{"compound": "unsupported 6-cation-layer HfO2 (-111) slab cleaved from the monoclinic P21/c phase", "system": "bare, doped with 2 Sm for Hf and 1 O vacancy per 44 Å² cell, dopants in the second cation layer", "method": "LDA on r2SCAN+rVV10 geometries", "remark": "not checked against measurements", "solution energy (taking up bixbyite Sm2O3 and giving off monoclinic HfO2) [eV per Sm]": 0.330, "change on doping in the vacuum-level step (face near the dopants minus far face) [eV]": 0.01}